DFT results

HSE06 ΔSCF gives a Hf atom (bonded to 5 O at 1.96 to 2.28 Å and 2 H at 2.00 to 2.33 Å; bonded to the added H; 1.5 Å into the amorphous HfO2 from the interface) at an O vacancy with added 2 H (charge 0; 0.6 Å into the amorphous HfO2 from the interface) in a stack of amorphous HfO2 on amorphous SiO2 (remark: atoms' shifts narrowly missed their lab check; one small model of the interface; includes a wider rearrangement of the stack; the frozen core made Hf's shifts 21% too large in test molecules) a Hf 4f core-level shift relative to the same atom in the defect-free structure of 0.13 eV.
PBEsol ΔSCF on HSE06 geometries predicts that a Hf atom (bonded to 1 N at 2.00 Å and 5 O at 2.00 to 2.31 Å; bonded to the added N; 0.6 Å into the orthorhombic Hf0.5Zr0.5O2 from the interface) at an O vacancy with added N (charge -1; 0.8 Å into the orthorhombic Hf0.5Zr0.5O2 from the interface) in a stack of orthorhombic Hf0.5Zr0.5O2(100) on amorphous SiO2 (remark: atoms' shifts narrowly missed their lab check; one small model of the interface; the alloy is an ordered stand-in; the frozen core made Hf's shifts 21% too large in test molecules) has a Hf 4f core-level binding energy shift, referenced to the mean line inside orthorhombic Hf0.5Zr0.5O2 without the defect of -0.63 eV, an initial-state component of the Hf 4f BE shift with respect to the mean line in undefected orthorhombic Hf0.5Zr0.5O2 of -0.64 eV and a final-state (screening) component of the Hf 4f binding-energy shift with respect to the mean peak position inside the orthorhombic Hf0.5Zr0.5O2 without the defect of 0.01 eV.